a-SiO₂ with OH coverage of 4.1 nm⁻², C atom (in a molecule with no bond to the surface; bonded to O and Co; one of 6 alike) of intact adsorbed dicobalt hexacarbonyl tert-butylacetylene, areal coverage of 0.69 per square nanometer | r²SCAN ΔSCF on r²SCAN+rVV10 geometries (remark: not checked against measurements; one small patch, and a learned potential made the glass; the surface is metastable, as it has a lower form; less sure, as electrons probably drifted into a level that the hole pulls down) | core-level C 1s binding-energy shift (relative to C bonded to O and Co in gaseous CCTBA, a mean over 6 such atoms): -0.55 eV | final-state (screening) part of the C 1s shift (relative to C bonded to O and Co in gaseous CCTBA, a mean over 6 such atoms): -0.57 eV
As dangling bond (backed by two Ga and one In) with O in place of the As near the interface of Al2O3 on In0.5Ga0.5As(110), lower In₀.₅Ga₀.₅As (110) face against Al₂O₃, interface 2, 1.0 Å into In₀.₅Ga₀.₅As | HISS (remark: one site in one model; the defect moves or rebonds away from this site; not checked against measurements) | passivation reaction energy (negative if exothermic) exchanging atoms with O2 molecules and grey As (Fermi level at mid-gap of In0.5Ga0.5As): -1.81 eV
A-type lanthanum sesquioxide, Zr-F pair (Zr_La–F_O), charge -1, spin 1/2, on the O site with 6 La at a mean 2.73 Å, about C1 symmetry, nucleus: La with 7 O at 2.30 to 2.92 Å, 3.68 Å from the atom with the most spin | DD-PBE0 on HSE06 geometries (remark: the cell is far too small for this state; the isotropic part lacks core polarization) | isotropic hyperfine constant a_iso of ¹³⁹La: 4.12 MHz | b(¹³⁹La) (A∥ = a_iso + 2b): 7.16 MHz
adsorbed Si(CH₃)(N(CH₃)₂) on W(110) | RPBE//rev-vdW-DF2 (remark: the same calculation in rev-vdW-DF2 missed its lab check) | formation energy (gas-phase reference states: CH₄, SiH₄, NH₃, H₂): 1.20 eV